Computed values

1. amorphous SiO2 with 4.1 OH per nm², reaction O-H* + O-Ti(C5Me5)(OMe)2* → (O)2Ti(C5Me5)(OMe)* + MeOH (later ligand exchange; following O-H* + Ti(C5Me5)(OMe)3 → O-Ti(C5Me5)(OMe)2* + MeOH; the grafted Ti is bonded to one O of the surface), 1.45 nm² cell: r²SCAN+rVV10 (remark: not checked against measurements; may be largely strain; one patch of a glass that a learned potential made) reaction energy to the separated products 1.05 eV, energy of reaction to the adsorbed products, without desorption 0.92 eV, volatile by-product desorption energy 0.13 eV
2. reaction ZrBr2* → ZrBr* + Br* on Si-terminated ZrSi2(021) (axes c < a < b): optB88-vdW//rev-vdW-DF2 (remark: this method puts whole depositions too far uphill) energy change of the surface reaction, each species adsorbed on its own 0.07 eV